Calculated properties

YZrP₂ (P4/mmm, no. 123)
functional: HISS
calculated band-gap energy: 0.0 eV

TiTaCu₂Ge₄ (P4mm, no. 99)
functional: TPSS
DOS within ~0.2 eV of EF: 0.201 states/eV per atom